Simulation summary

Within r²SCAN, Li2SrSiO4(10-10) [P3121] is found to have an ionisation energy of 4.49 eV.